## amorphous Ga-Zn oxide (Ga:Zn = 1:2), Zn atom (bonded to 5 O; 3.95 Å from the defect) at interstitial H (charge +1; as a hydroxyl; nearest metals Zn at 2.2 Å, Ga at 2.5 Å, Zn at 2.5 Å, Zn at 2.9 Å and Ga at 3.0 Å)
DFT-r2SCAN results
remark: such values missed their lab check; a learned potential made the glass
quadrupole coupling C_Q of ⁶⁷Zn: -18.5 MHz
field-gradient asymmetry η: 0.80